Calculated properties

Within r²SCAN, Ni4SiGe3 (Pm, monoclinic) is found to have an a of 5.287 Å, a b of 3.397 Å, a lattice parameter c of 5.762 Å, a theoretical density of 7.715 g cm⁻³, an average nearest-neighbor distance ⟨dNN⟩ of 2.310 Å and a conventional unit cell angle β of 90.02 deg. W2S3Te (P3m1, trigonal) was studied in rev-vdW-DF2, where its a equals 3.256 Å, its lattice parameter c equals 12.82 Å, its theoretical density equals 8.349 g cm⁻³, its average nearest-neighbor distance ⟨dNN⟩ equals 2.476 Å and its mean nearest-neighbour (NN) distance of tungsten for a coordination number of 6 equals 2.501 Å. Within PBE+D3(BJ), a two-dimensional crystal of gallium(II) sulfide is found to have an a of 3.605 Å, an average nearest-neighbor distance ⟨dNN⟩ of 2.357 Å and a height difference Δz between the highest and lowest atoms of 4.671 Å. A sheet of SnSb2Te4 (two layers, turned 180°, Te over Te) was studied in rVV10, where its a equals 4.402 Å, its average nearest-neighbor distance ⟨dNN⟩ equals 3.113 Å, its height difference Δz between the highest and lowest atoms equals 26.44 Å and its interlayer separation d (center to center) equals 15.14 Å.